First-principles data

compound  case  method  remark  EB(Mg 2p3/2) (adsorbate-free surface E_vac = 0, calibrated to one experimental line) [eV]
hydroxylated wurtzite ZnO(10-10) slab with surface densities of 3.0 terminal OH, 3.0 bridging OH and 3.0 H2O per nm²  Mg atom (in C5H5Mg; bonded to 5 C, and to 3 O of the surface) of the adsorbed product of the step O-H* + MgCp2 → O-Mg(C5H5)* + CpH, coverage = 0.75/nm2  r2SCAN ΔSCF on r2SCAN+rVV10 geometries  its lab check passed, but had no case like this; its calibration, in a metal, may not carry over; the product may have lower forms  54.81
clean GaAs(110)  Mg atom (bonded to 7 C, and to As of the surface) of intact adsorbed MgCp2, coverage = 0.74/nm2  r2SCAN ΔSCF on r2SCAN+rVV10 geometries  its lab check passed, but had no case like this; partly dissociated, with a bond stretched by over 18%; its calibration, in a metal, may not carry over  55.63